[DFT (r2SCAN)] Br-modified Si(100) (3.4 Br atoms/nm² added to the clean p(2×2) buckled-dimer surface), recoil ejection of Br from the surface, outermost Br coordinated to 1 Si of the surface, kicked straight out along the normal, lateral cell area 1.18 nm², 0 K: length of its Br-Si bond to the surface (before the kick) = 2.23 Å, Bader charge of the kicked Br (before the kick) = -0.66 e